Simulation summary

[r2SCAN ΔSCF] tetragonal strontium titanate, Mg on the Ti site complexed with F on the O site (Mg_{Ti}–F_{O}), charge -1, on the O site with 2 Ti at 1.96 Å and 4 Sr at 2.76 Å, atom: Mg with 5 O at 1.99 to 2.02 Å and 1 F at 2.00 Å, part of the defect (remark: such values missed their lab check, which had only other elements; the frozen core may make Mg's shifts 10 to 20% too large): core-level Mg 2p binding-energy shift (relative to Mg on Ti's site at charge -2) = 0.24 eV, initial-state part of the Mg 2p shift (relative to Mg on Ti's site at charge -2) = 0.19 eV, final-state (screening) part of the Mg 2p shift (relative to Mg on Ti's site at charge -2) = 0.05 eV